First-principles data

When rhombohedral La2Mg15Al2 [R-3m] is calculated with r²SCAN, the avg. Bader charge (La) is 1.13 e, the avg. Bader charge (Mg) is 0.97 e and the avg. Bader charge (Al) is -1.72 e.
We ran r²SCAN on tetragonal Y2RuIr3P4 [P-4m2] and found that its avg. Bader charge (Y) is 1.79 e, its avg. Bader charge (Ru) is -0.19 e, its avg. Bader charge (Ir) is -0.78 e and its avg. Bader charge (P) is -0.26 e.
We ran r²SCAN on orthorhombic MgFe2B4 [Immm] and found that its avg. Bader charge (Mg) is 1.68 e, its avg. Bader charge (Fe) is 0.52 e and its avg. Bader charge (B) is -0.68 e.
We ran r²SCAN on orthorhombic Rh6CuZn5 [Immm] and found that its avg. Bader charge (Rh) is -0.43 e, its avg. Bader charge (Cu) is 0.22 e and its avg. Bader charge (Zn) is 0.47 e.
When triclinic C6H12N2O4Pd [P-1] is calculated with r2SCAN+rVV10, the avg. Bader charge (N) is -1.08 e, the avg. Bader charge (H) is 0.19 e, the avg. Bader charge (Pd) is 0.81 e, the avg. Bader charge (C) is 0.67 e and the avg. Bader charge (O) is -1.22 e.
We ran r²SCAN on orthorhombic Ta2RhPt [Cmmm] and found that its avg. Bader charge (Ta) is 1.12 e, its avg. Bader charge (Rh) is -0.93 e and its avg. Bader charge (Pt) is -1.31 e.
We ran r²SCAN on tetragonal Y12Fe2In3 [I4/mmm] and found that its avg. Bader charge (Y) is 1.03 e, its avg. Bader charge (Fe) is -2.19 e and its avg. Bader charge (In) is -2.47 e.
When monoclinic W3CrP8 [Cm] is calculated with r²SCAN, the avg. Bader charge (W) is 1.05 e, the avg. Bader charge (Cr) is 0.98 e and the avg. Bader charge (P) is -0.52 e.